CoPd2 (space group Immm) by EAM (force field) => lowest q = 0 optical phonon frequency ν_opt (minus sign if imaginary) 124.2 cm-1
ordered In0.8Al0.2N (space group I-4m2) by MACE-MPA-0 (machine-learned potential) => lowest q = 0 optical phonon frequency ν_opt (minus sign if imaginary) 79.42 cm-1
Ti6Ga2C (space group Fm-3m) by PET-OMat-S (machine-learned potential) => lowest q = 0 optical phonon frequency ν_opt (minus sign if imaginary) 121.3 cm-1
Ga2Al2NP3 (space group R3m) by DFT (PBEsol) => lowest q = 0 optical phonon frequency ν_opt (minus sign if imaginary) 67.44 cm-1
ordered Hf0.4Zr0.6S1.4Se0.6 (space group Cm) by SevenNet-0+D3(BJ) (machine-learned potential) => lowest q = 0 optical phonon frequency ν_opt (minus sign if imaginary) 51.26 cm-1
MgCu2SnSe4 (space group Pmn21) by DFT (PBEsol) => lowest q = 0 optical phonon frequency ν_opt (minus sign if imaginary) 35.64 cm-1
Fe3CoNi (space group P4mm) by EAM (force field) => lowest q = 0 optical phonon frequency ν_opt (minus sign if imaginary) 61.17 cm-1
In5N4P (space group R3m) by DFT (PBEsol) => lowest q = 0 optical phonon frequency ν_opt (minus sign if imaginary) 36.70 cm-1